{"compound": "bare Ru(0001) slab", "system": "reaction [C6H5N]H* + Ta(NtBu)(NMe2)3 → [C6H5N]Ta(NtBu)(NMe2)2* + HNMe2 (Ta(NtBu)(NMe2)3 = (tert-butylimido)tris(dimethylamido)tantalum) at a full inhibitor layer of aniline (bound by aniline → C6H6N* + ½ H2; 1.9 per nm²), lateral cell area: 1.57 nm²", "method": "r²SCAN+rVV10", "Bader charge of the reacting H atom at the transition state [e]": 0.46, "Bader charge of the reacting Ta atom at the transition state [e]": 2.54}
{"compound": "a-HfO2 (6.7 OH/nm²)", "system": "reaction O-H* + Hf(NMe2)4 → O-Hf(NMe2)3* + HNMe2 (Hf(NMe2)4 = tetrakis(dimethylamido)hafnium) at a full inhibitor layer of trimethoxy(propyl)silane (bound by Si(nPr)(OMe)3 + H* → SiC5H13O2* + CH4O; 2.5 per nm²), less one molecule per cell,, lateral cell area: 1.19 nm²", "method": "r²SCAN+rVV10", "remark": "one patch of a glass that a learned potential made", "Bader charge of the reacting H atom at the transition state [e]": 0.63, "Bader charge of the reacting Hf atom at the transition state [e]": 2.48, "Bader charge of the reacting N atom at the transition state [e]": -1.24}